Simulation summary

Task: estimate the r2SCAN+rVV10 result for 2H-VTe2 in P63/mmc.
Answer: unscreened Drude plasma energy 1.66 eV, minimum unscreened plasma energy over polarizations 1.50 eV, lowest volume plasmon energy Ep 18.55 eV, onset of interband transitions 0.53 eV, solar absorptivity of the opaque material 56 % and visible light transmission (VLT) through a 10 nm film 33 %

Q: What does HSE06 give for NaCeP2Se6 in P21/c?
A: The computed Eg is 2.91 eV.

Q: What does r2SCAN+rVV10 give for C10H4Br2N4S4 in P21/c?
A: The shortest C–H distance is 1.08 Å, the shortest C–N distance is 1.32 Å, the nearest-neighbour spacing d(C–C) is 1.37 Å, the shortest N–S distance is 1.56 Å, the shortest C–S distance is 1.72 Å and the shortest C–Br distance is 1.87 Å.

Task: estimate the r2SCAN result for CaTi4Rh5 in P4/mmm.
Answer: avg. Bader charge (Ca) 1.27 e, avg. Bader charge (Ti) 1.48 e and avg. Bader charge (Rh) -1.44 e